Simulation summary

| Crystal | Space group | System | Method | Result |
|---|---|---|---|---|
| hexagonal AuC2Ti4Zn | P-6m2 | nitrogen on the carbon site, 1/8 substitution | BEEF-vdW | DOS near EF (about ±0.4 eV) 0.715 states/eV per atom |
| monoclinic AlAu3Pd | C2/m | neutral nitrogen interstitial defect, 30-atom supercell, elemental reference states | DFT (PBEsol) | defect formation energy 1.73 eV |